transition-state theory on ωB97M-V//r2SCAN+rVV10 run on a-SiO₂ slab with 4.1 surface OH per nm², reaction [C4H10O3P]* + Mo(CO)6 → [C4H10O3P]Mo(CO)5* + CO at a full inhibitor layer of butylphosphonic acid (bound by BuPO3H2 + OH* → PC4H10O3* + H2O; 3.4 per nm²), 1.45 nm² cell, gas at 10 Pa (remark: not checked against measurements; an unconfirmed saddle; one patch of a glass that a learned potential made; the slab has a lower form; with estimated vibrations) finished: E_a(from adsorbed state, 250 °C) in the Arrhenius rate law = 1.24 eV, log10(k/s⁻¹) from the adsorbed state at 250 °C = 1.0, log10(k_−1/s⁻¹) for the reverse step at 250 °C = 10.3, log10 of the reactive sticking probability at 250 °C = -9.0